| Compound | System | Theory | Remark | Reaction energy of the ligand's uptake [eV] |
|---|---|---|---|---|
| fluorinated monoclinic ZrO2(-111), with 18.0 F per nm² | reaction ZrBr* + F* + SiBr4(g) → ZrBr2* + SiFBr3(g) at a top Zr atom (originally bonded to already come out onto the surface, 6.4 Å from its site, and has 6 F), in a rebuilt form of the surface, 1.33 nm² cell | rev-vdW-DF2//r²SCAN+rVV10 | not checked against measurements; a state may be metastable; the surface has many rebuilt forms, and lower ones may exist; the surface is metastable, as it has a lower form | -0.21 |
| β-Ga2O3(010) slab with a fluorinated surface holding 11.6 F per nm² | reaction Ga* + PMe3(g) → Ga(PMe3)* at a top Ga atom (originally bonded to 3 F and 2 O), surface area of 1.37 nm² per cell | HSE06-D3(BJ)//r²SCAN+rVV10 | not checked against measurements; the surface is metastable, as it has a lower form | -2.54 |